Calculated properties

Crystal; Symmetry; System; Functional; Remark; Result
amorphous InGaZnO4; -; "O atom (bonded to 1 In, 1 Ga and 1 Zn; 3.33 Å from the defect) at an O vacancy holding one H (charge +1; as H on metal; the missing O was bonded to 1 In, 2 Ga and 1 Zn; nearest metals Ga at 1.9 Å, Zn at 2.1 Å, In at 2.3 Å, Ga at 2.5 Å and Ga at 2.9 Å)"; LAK on r2SCAN geometries; "such values missed their lab check; a learned potential made the glass"; oxygen-17 quadrupolar coupling C_Q 4.83 MHz
gaseous PF2Cl⁻; -; doublet, anion of: chlorodifluorophosphine; ωB97X-D3(BJ); -; "highest fluorine atomic spin population (Hirshfeld) 0.08; Hirshfeld spin population on the Cl atom 0.04"
chlorinated (-111)-oriented slab of monoclinic HfO2 with 9.2 × 10¹⁴ chlorine atoms per cm²; -; reaction HfH3* + Cl* → Hf vacancy + HfH3Cl(g) at a top Hf atom (originally bonded to 4 O and 3 Cl), cell area 1.31 nm²; ωB97M-V//r2SCAN+rVV10; "not checked against measurements; includes the strain of a crowded layer; may include a rearrangement of the surface"; E_des of the etch product 5.66 eV
amorphous SiO2 slab bearing 4.1 surface Si-CH3 groups per nm²; -; MoCl5 adsorbed, supercell area of 1.45 nm²; transition-state theory on rev-vdW-DF2//r2SCAN+rVV10; "not checked against measurements; one patch of a glass that a learned potential made; the slab may have a lower form"; log10 of the molecular desorption rate constant in s⁻¹ at 150 °C 12.4
one tin atom on an unsupported GaSe monolayer with one selenium vacancy on the upper side; -; -; HSE06+rVV10 on r2SCAN+rVV10 geometries; "not checked against measurements; may not be converged; assumes that the spin changes freely"; trans-sheet penetration energy barrier measured from the deepest adsorption or binding site 2.73 eV
In-Ga-Zn oxide (amorphous, 4:1:1 metal atomic ratio); -; "O atom (bonded to 3 In and 1 Ga; 3.22 Å from the defect) at interstitial H (charge -1; as a hydroxyl; nearest metals In at 2.3 Å, Zn at 2.4 Å, In at 2.6 Å, In at 2.7 Å and In at 3.4 Å)"; r2SCAN; "not checked against measurements; a learned potential made the glass; it may ionize in a larger cell; metals trap two of the electrons, and in HSE06 such forms are almost never as stable as charge +1; includes a lasting rearrangement of the glass; without the cell's charged background, about 0.2 eV higher per unit of positive charge; with the core hole its sign may differ"; "initial-state contribution to the O 1s binding energy shift from the average over O atoms in the defect-free film 0.18 eV; initial-state ΔBE(O 1s) vs. the same atom without the defect -0.46 eV"
a-Si3N4 surface bearing 4.3 NH2 groups and 4.3 NH groups per nm²; -; "reaction Mo(CO)6 → MoC6O6(NH2)* (in which the surface's Si-N bond parts, with what it took from the surface in brackets) at a full inhibitor layer of methanesulfonic acid (bound by MeSO3H + NH2* → CH3SO3* + NH3; 3.4 per nm²), surface cell area 1.16 nm², p = 10 Pa"; transition-state theory on rev-vdW-DF2//r2SCAN+rVV10; "not checked against measurements; an unconfirmed saddle; its edge-sharing tetrahedra may be unusually reactive; one patch of a glass that a learned potential made; the product can fall back, so it assumes a further step that takes 1 s; the slab has a lower form; with estimated vibrations"; "common logarithm of the net per-site reaction rate in s⁻¹ at 150 °C, competition from other reactions ignored -24.0; common logarithm of the net per-site reaction rate in s⁻¹ at 250 °C, competition from other reactions ignored -19.7; common logarithm of the net per-site reaction rate in s⁻¹ at 350 °C, competition from other reactions ignored -18.4"
gas-phase reaction TiCl3(O2CH) → TiCl3 + O2CH; -; -; a collision-limit estimate on r2SCAN-D4//PBE0-D3(BJ); not checked against measurements; "maximum possible log10 k∞ at 200 °C, k∞ in s⁻¹ -22.6; maximum possible log10 k∞ at 300 °C, k∞ in s⁻¹ -15.3; maximum possible log10 k∞ at 400 °C, k∞ in s⁻¹ -10.2"
Y3Cu4Ge4; Immm, orthorhombic; r2SCAN-relaxed structure, a < b < c; LAK + Boltzmann transport with a constant mean free path; "the same calculation in r2SCAN missed its lab check; so anisotropic that a polycrystal's value can lie far from the mean"; "single-band carrier concentration at 295 K from the absolute value of the mean R_H 0.750 ×10²² cm⁻³; Hall mobility at 295 K normalized to a 1 nm mean free path 2.71 cm²/Vs"
[001] symmetric tilt GB Σ25(710) of body-centred cubic Mo; -; -; r2SCAN; -; radius of the largest empty sphere, measured to the nearest atom center 2.33 Å
W self-diffusion along the Σ3 (110) twist grain boundary in bcc W; -; -; PBEsol; the same calculation in r2SCAN missed its lab check; "activation energy for diffusion along [1-12] (including any defect formation energy) 4.51 eV; activation energy for diffusion along [1-1-1] (including any defect formation energy) 4.33 eV; activation energy in the easiest direction minus the bulk value -0.82 eV"
titanium mononitride (TiN); Fm-3m, cubic; freestanding 1.8-nm-thick (110)-oriented thin film, 12-layer slab at 300 K, current in the [001] direction; r2SCAN; "not checked against measurements; magnetic here, unlike the bulk, perhaps spuriously; functionals differ widely on its moments"; "ballistic conductance per unit width G/W 23.2 G₀/nm; conductance per unit cross-section in the ballistic limit 1.00 ×10¹⁵ S/m²; ballistic conductance per unit area relative to bulk 0.889; bulk-normalized conductivity (CRTA, same τ as bulk) 0.737; ballistic conductance fraction max(G↑, G↓)/(G↑ + G↓) 50 %"
polar orthorhombic (Pca21) ZrO2 with Sc on 6.25% of the cation sites and F on 3.12% of the anion sites; -; stress-free, one quasi-random Zr30Sc2O62F2 cell, uniform polarization reversal with oxygen crossing the cation planes, through Pbcm; LDA; "the same calculation in r2SCAN+rVV10 missed its lab check; real films switch at far lower fields"; "forward intrinsic coercive field (maximum-slope estimate from the switching path) 14.0 MV/cm; homogeneous-switching coercive field from the path's steepest slope, backward 14.0 MV/cm"
baddeleyite (zirconium oxide); -; interstitial C (C_i) diffusion, path: the lowest for long-range travel within one plane, charge -2; DD-r2SCAN; not checked against measurements; "minimum eigenvalue of ΔP_ij = P_ij(saddle) − ⟨P_ij(ground state)⟩, averaged over orientations, P being the elastic dipole tensor (positive for expansion) -6.7 eV; intermediate principal component of the activation elastic dipole, saddle point minus orientation-averaged ground state (positive if it expands the crystal) 1.0 eV; maximum eigenvalue of the elastic dipole difference P_saddle − ⟨P_gs⟩, with ⟨ ⟩ the average over orientations (positive = expansive) 9.7 eV"
bare Ru(0001); -; "reaction [C5H5N]* + Ru(dmbd)(CO)3 → [C5H5N]Ru(dmbd)(CO)2* + CO (Ru(dmbd)(CO)3 = tricarbonyl(2,3-dimethylbutadiene)ruthenium) at a full inhibitor layer of pyridine (bound by pyridine → pyridine*; 2.5 per nm²), 1.57 nm² cell, gas at 10 Pa"; transition-state theory on rev-vdW-DF2//r2SCAN+rVV10; "not checked against measurements; from a constrained structure, not a true saddle; with estimated vibrations"; "Arrhenius activation energy referenced to the adsorbed state at 250 °C 1.64 eV; log10 of the first-order rate constant for reaction of the adsorbed species, in s⁻¹, at 250 °C -4.1; log10(k_rev/s⁻¹) at 250 °C 9.8; log10 of the reactive uptake coefficient at 250 °C -17.7"
one Fe atom on free-standing monolayer 1T-SnS2 with two S vacancies, one in each face and as close as they can be; -; -; rev-vdW-DF2 on r2SCAN+rVV10 geometries; "the same calculation in r2SCAN+rVV10 missed its lab check; a lower state that displaces an atom of the sheet isn't counted"; "binding strength at the deepest site, measured from the isolated atom (positive if bound) 4.41 eV; relative energy of the deepest site (zero: adatom on pristine sheet) -0.53 eV"
aqueous [Ru(NH3)3(H2O)3]²⁺; -; octahedral, singlet; ωB97M-V/SMD//B3LYP-D4 with no outer waters; -; "energy of the highest occupied molecular orbital -7.830 eV; orbital energy of the possibly diffuse LUMO 0.447 eV; continuum-model energy of solvation -841.2 kJ/mol; molecular dipole moment referenced to the center of mass 1.89 D"
Au(H2O)2+ + NH2OH = Au(NH2OH)(H2O)+ + H2O (aqueous); -; ligand, in any protonation state: hydroxylamine; LC-ωPBE-D3(BJ)/SMD//B3LYP-D4 with no outer waters; "the same calculation in ωB97M-V/SMD missed its lab check; the method's mean absolute error on like measurements is 8.8 log units"; log K for binding at 25 °C 11.0
anation of [ZrF5(H2O)]⁻ by F⁻ to [ZrF6]²⁻ in aqueous media (leaving group H2O); -; -; ωB97M-V/SMD//B3LYP-D4 with no outer waters; "this method missed its lab check; the method's mean absolute error on like measurements is 8.1 log units"; "log K for binding at 25 °C 16.2; standard-state reaction Gibbs free energy (25 °C) -92.4 kJ/mol"
N replacing O, plus added H, near the interface of an amorphous HfO2 layer on amorphous InGaZn4O7; -; 2.7 Å from interface 1 on the amorphous InGaZn4O7 side; HISS; "one site in one model; the passivant doesn't stay bonded at the defect; not checked against measurements"; H binding energy at fixed charge state q = +1 (free-atom reference, positive = bound) 3.90 eV
the gas-phase reaction SeH(OMe) → SeH2 + HCHO; -; -; transition-state theory on ωB97M(2)//ωB97M-V; not checked against measurements; "log10 of the HPL rate constant k∞ in s⁻¹ at 200 °C -17.2; log10 of the HPL rate constant k∞ in s⁻¹ at 300 °C -11.9; log10 of the HPL rate constant k∞ in s⁻¹ at 400 °C -8.3"
fluorinated β-Ga2O3(010), with 11.6 F per nm²; -; reaction Ga* + 3 F* + 2 iPrOH(g) → Ga vacancy + GaF(OiPr)2(g) + 2 HF(g) at a top Ga atom (originally bonded to 3 F and 2 O), 1.37 nm² cell; RPBE//r2SCAN+rVV10; "r2SCAN+rVV10 missed its lab check on which materials etch; the surface is metastable, as it has a lower form"; ΔE_rxn per atom removed (overall reaction) 2.81 eV
clean Ir(111); -; "surface Ir atom (bonded to H and 9 Ir; level with the adsorbate-free surface's top heavy atom; one of 2 alike) beside reacted SiH3(NMe2) (split into C2H6NSi (on Ir) and 3 × H (on Ir)), θ = 0.98 nm⁻²"; r2SCAN+rVV10; other products may be lower; "bond distance R(Ir–H) 1.91 Å; minimum Ir–Ir bond length 2.64 Å; longest Ir–Ir bond 2.78 Å"
the reaction RuCp2* → Ru(cyclo[CCHCHCHCH])(Cp)* + H* on Ru/Si-terminated CsCl-type RuSi(110); -; -; optB88-vdW//rev-vdW-DF2; "the same calculation in rev-vdW-DF2 missed its lab check; the barrier may be too low, as DFT didn't follow the whole path"; "activation barrier relative to the adsorbed reactant 0.39 eV; transition-state energy relative to the gas-phase reactant -0.27 eV"